palladium sulfide (Pd2S) (#18), spin-unpolarized | r2SCAN+rVV10 | formation energy from the elements -0.28 eV/atom
vanadium tin arsenide (VSnAs2) (#143) | r2SCAN+rVV10 | formation energy from the elements -0.31 eV/atom
Cu5AuSnGe (Pmm2) | DFT-r2SCAN | mass per unit volume 10.37 g/cm^3 | decomposition energy (negative if stable) 59 meV per atom | cohesion energy 3.73 eV/atom | Fermi-level density of states 0.23 per eV per atom
scandium tantalum sulfide (Sc2TaS5) (#2) | r2SCAN+rVV10 (remark: the magnetic order is undecided) | largest site-resolved magnetic moment 0.12 μB | net magnetization 0.00 T | absolute value of the spin polarization at E_F 0.00 % | min(E_non-FM) − E_FM -1 meV per magnetic atom
iron aluminum vanadium oxide (FeAlVO5) (#15) | r2SCAN+U | mass per unit volume 3.82 g/cm^3 | decomposition energy (negative if stable) 141 meV per atom
Nb7Sb8Te6 (#229), double counting: fixed, bands: pbesol, kelvin: 600 | PBEsol+DMFT at 600 K with a fixed double counting, paramagnetic | charge gap of the paramagnetic DMFT solution 0.0 eV | mass renormalisation factor within DMFT 1.10 | γ_DMFT per f.u. 19.9 mJ/(mol K²) | maximum persistent local magnetic moment along one axis in the paramagnetic state (DMFT) 0.24 μB | largest equal-time local moment along one axis in DMFT 1.77 μB
MoB2O6 (#5) | DFT-HSE06 | theoretical direct band gap 5.47 eV
CuMnTeS (#156) | DFT-r2SCAN | mass per unit volume 5.00 g/cm^3 | decomposition energy (negative if stable) 82 meV per atom | cohesion energy 3.61 eV/atom | Fermi-level density of states 0.43 per eV per atom
ZrAl3-type Pd3Tl | DFT-r2SCAN | relative excess of the density of states just below the Fermi level over that just above 72 % | DOS on the side of E_F with fewer states 0.13 per eV per atom
Ca2PN3 (#64) | DFT-HSE06 | theoretical energy gap 3.90 eV
iron indium oxide (FeInO3) (#160) | DFT-r2SCAN (remark: the magnetic order is undecided) | largest site-resolved magnetic moment 3.67 μB | min(E_non-FM) − E_FM -282.4 meV per magnetic atom
strontium zinc oxide (SrZnO) (#129) | PET-MAD, harmonic, on a structure that the potential relaxed and DFT didn't | frequency of the softest zone-centre optic mode with a machine-learning interatomic potential (negative when imaginary) 7 cm-1 | ML-potential frequency of the top Gamma-point phonon excluding the LO shift 462 cm-1 | MLIP-predicted frequency of the softest cell-doubling mode (negative for an unstable mode) 3 cm-1 | largest imaginary phonon frequency from a machine-learning potential (given as negative, 0 if none) 0 cm-1 | upper limit of the phonon spectrum predicted by an ML potential 462 cm-1 | MLIP-predicted mean phonon wavenumber 183 cm-1